Computed values

compound  space group  system  theory  remark  result
neutral hydrolysis of the Si-O bond of Si(C₆H₅)(OH)₂-OSiH₃ in water (cluster model of a low-k film or silane monolayer)  -  pure water, 3 explicit water molecules added, via the associative pathway  PBE0-D3(BJ)/SMD//B3LYP-D4  this method missed its lab check  G(reactant complex) − G(separated reactants) at 25 °C 1.9 kJ/mol; free energy of the Si–O bond-forming transition state TS1 relative to the isolated reactants at 25 °C 53.8 kJ/mol; Gibbs free energy at 25 °C of adduct intermediate Int1 referenced to the infinitely separated reactants 51.0 kJ/mol; Gibbs free energy change from the isolated reactants to the second transition state (hydrogen transfer) at 25 °C 82.0 kJ/mol; relative Gibbs energy of the adduct INT2 (25 °C, separated reactants as zero) 83.2 kJ/mol; ΔGPC relative to isolated reactants (T = 25 °C) 19.9 kJ/mol
the reaction Hf(N(CH3)2)3(NH2)(Cp)* → Hf(N(CH3)2)2(NH2)(Cp)* + N(CH3)2* on Hf/N-terminated HfN(100)  -  -  harmonic transition-state theory on optB88-vdW//rev-vdW-DF2  the same calculation in rev-vdW-DF2 missed its lab check on barriers  log10 kf(200 °C) in s⁻¹ 8.7; log10 kf(300 °C) in s⁻¹ 9.5; log10 kf(400 °C) in s⁻¹ 10.1; log10 of the reverse rate constant in s⁻¹ at 300 °C, per site at unit coverages 2.5
bulk AlSb (F-43m) in which Cd substitutes for 6.25% of the Al (N_Cd = 1.1×10²¹ cm⁻³)  -  periodic impurity array (q = 0), undoped r2SCAN+rVV10 latt. params., w/o SOC  HSE06 on r2SCAN geometries  not checked against measurements  carrier group velocity at the Fermi surface divided by that of the pristine host band, corrected for the array's zone folding 0.99; unfolded spectral weight at the Fermi level 75 %; fraction of the band's weight on cadmium at the Fermi surface 4.3 %; wavefunction weight of the undoped band on the replaced atom at kF 0.9 %
one P atom on free-standing monolayer h-BN with a six-atom hole (one ring)  -  landing-site geometry  HSE06-D3(BJ) on r2SCAN+rVV10 geometries  -  net spin moment 1 Bohr magnetons; calculated band gap at Γ for a periodic sheet of 66 atoms 2.37 eV
near-interface O vacancy in SiO₂/Ge(001)  -  2.8 Å into the amorphous SiO2 from interface 2, at a site bonded to 2 Si, Fermi level at the VBM of Ge, against O2 molecules  HSE  one site in one model; not converged with the cell's size; not checked against measurements  formation energy of the defect with charge q = +2 7.49 eV
reaction H2* → 2 H* on Al/Co-terminated CoAl(110) precovered with 14.3 Al per nm²  -  0.91 nm² of surface per periodic cell  rev-vdW-DF2  this method missed its lab check on clean surfaces' barriers; an adsorbed state may be short-lived  reaction barrier measured from the adsorbed reactant 0.67 eV
β-Si3N4(0001) with 6.0 NH2 and 6.0 NH per nm²  -  one impact of a neutral 50 eV Ar atom, incident along the normal, on a line that passes 1.55 Å from H 0.1 Å above the top and 0.40 Å from H 0.8 Å below the top, slab at 0 K, at the moment of the greatest force on the projectile  r2SCAN molecular dynamics  one trajectory, not a mean  force on the incident particle 29.7 eV/Å; distance between the projectile and the nearest N atom 1.55 angstrom; height of the topmost host atom minus that of the projectile 0.21 angstrom; projectile kinetic energy 28.31 eV
Al solute at the Σ5 (310)[001] STGB in bcc W  -  substituted for W, areal solute concentration 6.3 atoms/nm²  PBEsol + spin-orbit coupling + Landauer transport  the same calculation in r2SCAN missed its lab check on pure metals' clean boundaries; the solute changed the boundary's structure; may not be converged  impurity-induced excess boundary resistance (resistance × area) 1.38 fΩ m²; area-specific resistance 2.62 fΩ m²; R̄ 67.9 %; Landauer conductance per unit cross-sectional area 0.2592 ×10¹⁵ S/m²
ordered Hf₀.₅Zr₀.₅O₂  P1̄, No. 2  Rh dopant on a Hf site, atomically ordered alloy  HSE  less sure for a partly filled d or f shell; the host's gap may be too narrow  (+1/0) CTL above the VBM 0.93 eV; donor ionization energy (+1/0) 4.52 eV; acceptor ionization energy (0/-1) 1.78 eV; (0/-1) CTL below the CBM 3.67 eV
H/NiSi₂(111) (adatom, Si-terminated surface, preadsorbed Cl at 5.2 nm⁻²)  -  1.15 nm² of surface per periodic cell  rev-vdW-DF2  this method missed its lab check on clean surfaces  energy of formation from H₂(g) -0.19 eV; E_ads − E_ads(clean surface), positive if weaker 0.10 eV
reaction Mo(CH2CHCH2)Cp(CO)2* → MoCp(CO)2* + CH2CHCH2* on Mo(110) precovered with 4.6 NH per nm²  -  1.75 nm² of surface per periodic cell  r2SCAN+rVV10//rev-vdW-DF2  the same calculation in rev-vdW-DF2 missed its lab check on clean surfaces' barriers; the barrier may be too high, as the path starts above the reactants' lowest state; the saddle has no imaginary mode on a rigid slab; the clean surface's value is doubtful  ETS(covered) − ETS(clean), both relative to the gas phase 0.88 eV
perovskite SrZrO₃ supercell of 8 formula units with 1 Zr replaced by Mg and another 2 by Nb  -  lowest-energy configuration found, zero stress, space group P1̄, pseudocubic axes with a ≤ b ≤ c  r2SCAN+rVV10  this method missed its lab check  frequency of the soft mode polarized along a 89 1/cm; soft-mode wavenumber along b 83 1/cm; soft-mode frequency along the c axis 97 1/cm; relative contribution of the soft mode to the lattice dielectric constant along a 0.10; b-axis soft-mode contribution normalized to the b-axis ionic dielectric constant 0.14; soft-mode fraction of the ionic dielectric constant along c 0.12
gaseous TaF4(OH)  -  name: tetrafluoro(hydroxo)tantalum  binary-encounter-Bethe (BEB) theory on G0W0 levels//ωB97X-D3(BJ)  not checked against measurements  maximum total electron ionization cross section σ_max 10.3 Å²; electron kinetic energy at the ionisation cross-section peak (E_peak) 112 eV
bare Ru(0001)  -  band of the antisymmetric deformation of CH3 bonded to N (mixed with the umbrella of CH3 bonded to N; the higher in wavenumber of 2 such; 2 modes per cell) at the reacting site before the step NMe2* → MeN=CH2* + H* (earlier: NMe2 is adsorbed alone), 1.0 nm² cell  r2SCAN+rVV10  not checked against measurements  infrared intensity I⊥ (per cell, field perpendicular to the surface plane) 4.5 km/mol
m-hafnium oxide  -  Li–N defect pair (Liᵢ–N_O), charge +1, spin 1/2, on the O site with 3 Hf at a mean 2.08 Å, about C1 symmetry, nucleus: O with 3 Hf at 2.07 to 2.15 Å and 1 Li at 2.27 Å, 2.67 Å from the atom with the most spin  DD-PBE0 on HSE06 geometries  this charge is never the stable one  ¹⁷O isotropic hyperfine coupling constant -14.1 MHz; uniaxial hyperfine constant b of the oxygen-17 nucleus (A∥ = a + 2b) -6.64 MHz; ¹⁷O CQ -1.24 MHz; Voronoi atomic spin population ρ 0.039 electrons
Ge(111) with 1 ML on-top H (one per top Ge) and 14.4 O/nm² adsorbed  -  reaction H2O(g) → O(surface) + H2(g), simulation cell with a 1.25 nm² cross-section parallel to the surface  rev-vdW-DF2//r2SCAN+rVV10  r2SCAN+rVV10 missed its lab check on metals; a rebuilt layer, which a real surface needn't reach  mean reaction energy between zero coverage and this coverage -0.03 eV
O dangling bond (backed by one Si) with Cl in place of the O near the interface of SiO2 on Si0.75Ge0.25(001) strained to Si  -  5.4 Å from interface 1 on the amorphous SiO₂ side  HSE  one site in one model; not checked against measurements  energy of the passivation reaction with Cl₂ and O₂ molecules as atom reservoirs, Fermi level at the mid-gap of Si₀.₇₅Ge₀.₂₅, exothermic < 0 -0.33 eV
In-Ga-Zn oxide (amorphous, 4:1:1 metal atomic ratio)  -  O atom (bonded to 4 In; to 3 In without the defect; 3.70 Å from the defect) at an O vacancy (charge +2; the missing O was bonded to 2 In and 1 Zn; nearest metals Zn at 1.9 Å, In at 1.9 Å, In at 2.3 Å, In at 3.1 Å and In at 3.2 Å)  HSE06 on r2SCAN geometries  such values missed their lab check; a learned potential made the glass  ¹⁷O quadrupolar coupling constant C_Q 2.36 MHz
amorphous Ga-Zn oxide (Ga:Zn = 5:1)  -  Ga atom (bonded to 4 O at 1.82 to 1.88 Å) (the lower in coupling of 2 such), defect-free, quenched sample 5  r2SCAN with semicore states  such values missed their lab check; a learned potential made the glass  ⁷¹Ga quadrupole coupling C_Q (eQV_zz/h) -9.8 MHz
Ag₃Sn  Pmmn, No. 59  cleavage along the (001) plane, D0ₐ (b < c < a), cut across a 1.75 Å interplanar spacing, both faces terminated by Ag and Sn together  r²SCAN  -  decohesion stress at 0.15 Å opening without atomic relaxation 4.70 GPa; decohesion stress at 0.3 Å opening without atomic relaxation 7.35 GPa; decohesion stress at 0.45 Å opening without atomic relaxation 8.55 GPa; decohesion stress at 0.6 Å opening without atomic relaxation 8.86 GPa; decohesion stress at 0.8 Å opening without atomic relaxation 8.45 GPa; decohesion stress at 1.05 Å opening without atomic relaxation 7.24 GPa
amorphous Ga-Zn oxide (Ga:Zn = 1:2)  -  O atom (bonded to 1 Ga and 2 Zn; 3.77 Å from the defect) at an O vacancy holding one H (charge -1; as H on metal; the missing O was bonded to 4 Zn; nearest metals Zn at 1.8 Å, Zn at 1.8 Å, Zn at 2.0 Å, Zn at 2.2 Å and Ga at 3.1 Å)  r²SCAN  not checked against measurements; a learned potential made the glass; it may ionize in a larger cell; metals trap two of the electrons, and in HSE06 such forms are almost never as stable as charge +1; without the cell's charged background, about 0.2 eV higher per unit of positive charge; with the core hole its sign may differ  initial-state O 1s core-level binding energy shift relative to the O average in the defect-free film -0.51 eV; O 1s binding energy shift without final-state effects, relative to the same atom in the absence of the defect -0.13 eV
α-cristobalite SiO₂(101) with a single-silanol density of 4.9 nm⁻²  -  band of the bend of OH bonded to Si (mixed with the Si-O stretch of OH bonded to Si; motion of the slab's own bonds; 2 modes per cell) at the reacting site before the step Mo(CO)6 → Mo(CO)5* + CO, cell covering 1.6 square nanometres  rev-vdW-DF2  such values missed their lab check in r2SCAN+rVV10  ω_harm (intensity-weighted mean) 975 1/cm
HfCpCl2 adsorbed on Si-terminated HfSi(210) (axes b < c < a)  -  -  rev-vdW-DF2  this method missed its lab check  formation energy ΔEf with respect to solid hafnium and gaseous CH₄, HCl and H₂ -0.50 eV
h-boron nitride  P6₃/mmc, No. 194  B–B defect pair (B_N–B_N), at the measured lattice, charge +1, spin 1/2, about Cs symmetry, nucleus: B with 1 N at 1.33 Å and 2 B at 1.56 to 1.57 Å, 1.56 Å from the atom with the most spin  HSE  -  boron-11 quadrupole coupling constant (QCC) -4.06 MHz; EFG asymmetry (Vxx − Vyy)/Vzz 0.25; Voronoi atomic spin population ρ 0.130 electrons; s-projected spin magnetization within the atom's PAW sphere 0.001 electrons; p-orbital spin population in the atom's PAW sphere 0.050 electrons